Simulation summary

## wurtzite AlN (P6_3mc), Y–vacancy complex (Y_Al–V_Al), charge 0, spin 3/2, about Cs symmetry, nucleus: N with 3 Al at 1.87 to 1.89 Å, with the most spin, mean of 2 alike
HSE06 hybrid DFT results
¹⁴N isotropic hyperfine coupling constant: 9.63 MHz
¹⁴N anisotropic hyperfine constant b (A∥ = a + 2b): 12.3 MHz
C_Q(¹⁴N): 5.43 MHz
quadrupolar asymmetry parameter η_Q: 0.02
net spin within the atom's Voronoi cell: 0.823 electrons
local s-channel spin population (PAW-sphere projection): 0.021 electrons